Computed values

| Formula | Space group | System | Theory | Remark | Result |
|---|---|---|---|---|---|
| monoclinic Ga2O3 | - | manganese substitutional on gallium, 6-fold O-coordinated Ga site, mean distance 2.00 Å, total magnetic moment 3 μB for q = +1 and 4 μB for q = 0 | DFT-HSE06 | the host also self-traps holes; such barriers missed their lab check, and real ones can be far lower | classical hole-capture energy barrier from the crossing of the configuration-coordinate curves, initial charge 0 0.19 eV; activation barrier for capture of a hole at charge 0, Marcus model 0.13 eV |
| alpha-Al2O3 | R-3c | Ru on Al's site, net spin 1 μB at charge -4 and 0 μB at charge -5 | HISS | one charge is never the lowest (negative U); an unsure charge correction; such barriers missed their lab check, and real ones can be far lower | electron capture barrier Eb (classical, CCD, initial charge state q = -4) 0.02 eV; Marcus barrier for conduction-band electron capture by the -4 charge state 0.01 eV |
| baddeleyite (ZrO2) | - | aluminum substitutional on zirconium, total magnetic moment 1 μB for q = 0 and 0 μB for q = -1 | DFT-r2SCAN | the same atoms are lower as another defect; the host also self-traps holes; from an extrapolated curve; such barriers missed their lab check, and real ones can be far lower | classical hole-capture energy barrier from the crossing of the configuration-coordinate curves, initial charge -1 0.07 eV; activation barrier for capture of a hole at charge -1, Marcus model 0.11 eV |
| baddeleyite-type HfO2 | - | molybdenum in an interstitial position, N↑ − N↓ equivalent to 0 μB at q = 0 and 1 μB at q = -1, higher-lying local minimum at q = 0 | DFT-HSE06 | a lower electronic state was found; the carrier changes its orbital on the way; from an extrapolated curve; such barriers missed their lab check, and real ones can be far lower | electron capture barrier Eb (classical, CCD, initial charge state q = 0) 0.07 eV |
| beta-Si3N4 | P63/m | interstitial Ir, net spin 0 μB at charge +3 and 1 μB at charge +2 | DFT-r2SCAN | the carrier changes its orbital on the way; such barriers missed their lab check, and real ones can be far lower | classical hole-capture energy barrier from the crossing of the configuration-coordinate curves, initial charge +2 0.27 eV; activation barrier for capture of a hole at charge +2, Marcus model 0.26 eV |
| α-quartz SiO2 | P3221 | As on Si's site next to interstitial H, net spin 1 μB at charge +1 and 0 μB at charge 0, in a metastable form at charge +1 | DD-r2SCAN | it has rearranged away from the named sites; one charge is never the lowest (negative U); one vibration describes it poorly; such barriers missed their lab check, and real ones can be far lower | classical hole-capture energy barrier from the crossing of the configuration-coordinate curves, initial charge 0 1.76 eV; activation barrier for capture of a hole at charge 0, Marcus model 0.35 eV |
| monoclinic ZnGaInO4 | P2/m | hafnium substitutional on indium neighboring an oxygen vacancy defect, cation-ordered cell, In site with 6 O neighbours (mean In–O 2.19 Å), O site with 1 Ga + 3 In neighbours (mean 2.15 Å), total moment 0 μB at q = +3 and 1 μB at q = +2 | HISS | one charge is never the lowest (negative U); the pair isn't bound at some charges; from an extrapolated curve; such barriers missed their lab check, and real ones can be far lower | electron capture barrier Eb (classical, CCD, initial charge state q = +3) 0.05 eV; Marcus barrier for conduction-band electron capture by the +3 charge state 0.06 eV; activation barrier for capture of a hole at charge +2, Marcus model 1.16 eV |
| wurtzite GaN | P6_3mc | scandium substitutional on gallium neighboring hydrogen in an interstitial position, total magnetic moment 1 μB for q = 0 and 0 μB for q = -1 | DFT-r2SCAN | one charge is never the lowest (negative U); the pair isn't bound at some charges; from an extrapolated curve; such barriers missed their lab check, and real ones can be far lower | classical hole-capture energy barrier from the crossing of the configuration-coordinate curves, initial charge -1 0.12 eV |